DFT results

compound & symmetry & case & functional & WF [eV] \\
\hline
Sn$_{4}$Bi(01$\bar{1}$5) surface & R$\bar{3}$m & - & r2SCAN & 4.19 \\
SmNiB4 & Cmmm & (111) surface, no spin & r2SCAN & 3.78 \\
Sm$_{11}$Rh$_{4}$Hg$_{9}$(0 1 0) surface & Cmmm & - & r2SCAN & 3.62 \\
YBi2Se4 & R-3m & (0001) surface & r²SCAN+D4 & 4.09 \\
Mn3Ni2Zn & P-3m1 & (10-13) surface & r2SCAN & 4.31 \\
AgBr$_{2}$(1 1 2) surface & P4/nmm & - & r²SCAN+rVV10 & 6.03 \\
TiRu$_{2}$O$_{6}$(1 1 $\bar{1}$) surface & P2$_{1}$/c & - & r2SCAN & 5.94 \\
LiMn$_{3}$Ge$_{2}$Te$_{6}$(1 1 1) surface & C2/m & - & r2SCAN & 4.64 \\
LaOs$_{2}$B$_{2}$(1 1 0) surface & Fddd & - & r2SCAN & 4.27 \\
AgCd$_{3}$(11$\bar{2}$0) surface & P6$_{3}$/mmc & - & r2SCAN & 4.00 \\
Ta3N & Immm & (010) surface & r²SCAN+rVV10 & 4.38 \\
MnCo3 & P4/mmm & (103) surface & r2SCAN & 4.34 \\
Ru$_{2}$AlSi(3 3 1) surface & Fm$\bar{3}$m & - & r2SCAN & 4.57 \\
Hf3BN2 & Immm & (103) surface & r2SCAN & 3.19 \\
ordered ScCd$_{0.5}$Zn$_{0.5}$(2 1 1) surface & Fm$\bar{3}$m & - & r2SCAN & 3.65 \\
ordered Ba$_{0.5}$Ca$_{0.5}$Tl$_{3}$(1 0 0) surface & P4/mmm & - & r2SCAN & 3.41 \\
Zr$_{6}$RuOs$_{2}$(1 1 0) surface & I4/mmm & - & r2SCAN & 3.86 \\
LaCu$_{2}$Ga$_{8}$(1 0 3) surface & I4/mmm & - & r2SCAN & 3.72 \\
TiNbRu2 & Fm-3m & (211) surface & r2SCAN & 3.85 \\
VWTc$_{2}$(2 1 1) surface & Fm$\bar{3}$m & - & PBEsol & 4.34 \\
Sc$_{2}$Ti$_{3}$Sn$_{3}$(10$\bar{1}$0) surface & P6$_{3}$/mcm & - & r2SCAN & 3.70 \\
Mo2B & Fddd & (101) surface & r2SCAN & 4.65 \\
Y6Bi5Te7 & C222 & (001) surface & r²SCAN+rVV10 & 5.19 \\
Ta2Ru4ZnSn & R-3m & (11-20) surface & r2SCAN & 4.53 \\